## TaNi7P2 (I4/mmm)
r2SCAN results
nearest neighbours (Ni–P): 2.24 Å
nearest neighbours (Ni–Ni): 2.58 Å
nearest neighbours (Ta–Ni): 2.58 Å